{"compound": "LuCo2Ge2(100)", "space_group": "I4/mmm", "system": "7.7 Å thick", "method": "vdW-DF-cx", "remark": "doubtful: it includes the strain energy of another functional's geometry", "specific surface energy [J/m^2]": 2.17}
{"compound": "Ag3CuIn(100)", "space_group": "Pnma", "system": "10.5 Å thick", "method": "LDA", "calculated electronic band gap [eV]": 0.00}
{"compound": "Nb4V2Mo3(10-10)", "space_group": "P-3m1", "system": "7.8 Å thick", "method": "PBEsol", "D(E) averaged from about 0.2 eV below to about 0.2 eV above EF [states/eV per atom]": 1.119}
{"compound": "Sc4GeS2", "space_group": "P2_1/m", "system": "lead substituting for germanium, site fraction 1/4", "method": "HSE06", "D(E) averaged from about 0.4 eV below to about 0.4 eV above EF [states/eV per atom]": 0.469}
{"compound": "Li2PdI6", "space_group": "P-31m", "system": "ultrathin sheet, 2-layer slab", "method": "HISS+SOC", "calculated min. direct gap [eV]": 1.274}
{"compound": "Fe2HfF8", "space_group": "I-42m", "system": "(110) surface, 3.5 Å film", "method": "r2SCAN", "net spin moment [μB/atom]": 0.73}
{"compound": "ZrSeTe", "space_group": "P63mc", "system": "sheet, 1 layer", "method": "HSE06+D3(BJ)", "calculated min. direct gap [eV]": 0.994}
{"compound": "Cu3NiAl6", "space_group": "Amm2", "method": "HISS", "volume per atom [A^3/atom]": 13.6}
{"compound": "double perovskite SFMO(100)", "space_group": "I4/m", "system": "11.0 Å thick", "method": "r2SCAN", "remark": "doubtful", "D(E) averaged from about 0.2 eV below to about 0.2 eV above EF [states/eV per atom]": 0.127, "spin polarization P close to the Fermi level [%]": -100, "highest spin magnetic moment among all atomic sites [μB]": 3.657}
{"compound": "Ni5Si", "space_group": "P-62m", "method": "PBEsol+DMFT", "largest long-lived d-shell local moment in the paramagnetic state [μB]": 0.156, "highest instantaneous on-site magnetic moment of the d electrons [μB]": 1.015, "quasiparticle mass renormalisation": 1.675}
{"compound": "Ba2AuCu", "space_group": "Fm-3m", "system": "(110) surface, 11.0 Å film", "method": "PBEsol", "remark": "doubtful", "D(E) averaged from about 0.2 eV below to about 0.2 eV above EF [states/eV per atom]": 1.025}
{"compound": "LaAu4Ga3", "space_group": "P4/mmm", "method": "HSE06", "D(E) averaged from about 0.4 eV below to about 0.4 eV above EF [states/eV per atom]": 0.366}